{"compound": "magnesium film strained to the in-plane lattice constant of bare ZrN(100)", "method": "PBEsol", "remark": "the same calculation in r2SCAN+rVV10 missed its lab check on wetting", "energy change per atom on transferring metal from its unstrained bulk to monolayer 1 (negative when it wets) [eV]": -0.11, "layer 2 addition energy per atom, relative to the equilibrium bulk metal [eV]": 0.03, "layer 3 addition energy per atom, relative to the equilibrium bulk metal [eV]": 0.03, "areal energy cost of depositing the first monolayer from the bulk metal (negative if favorable) [J/m²]": -0.17, "mean adatom binding energy in the first ML, gas-phase atom reference (positive = bound) [eV]": 1.82}
{"compound": "zircon-type HfSiO₄", "system": "silicon-on-hafnium antisite defect, charge -1, spin 1/2, about C1 symmetry, nucleus: O with 1 Si at 1.61 Å and 1 Hf at 2.02 Å, 2.52 Å from the atom with the most spin", "method": "DD-PBE0 on HSE06 geometries", "¹⁷O isotropic hyperfine coupling constant [MHz]": -21.5, "A_dip(¹⁷O) (A∥ = A_iso + 2A_dip) [MHz]": -4.71, "¹⁷O quadrupole coupling constant [MHz]": -3.40, "Voronoi atomic spin population ρ [electrons]": 0.035}